dissociation of Ru(acac)2* into Ru(acac)* and acac* on the Ru(10-11) surface, acac: acetylacetonate
functional: harmonic transition-state theory on rev-vdW-DF2
remark: this method missed its lab check on barriers; no saddle, and the path may rise further
log10 of the forward rate constant in s⁻¹ (200 °C): 2.0
log10 of the forward rate constant in s⁻¹ (300 °C): 4.1
log10 of the forward rate constant in s⁻¹ (400 °C): 5.6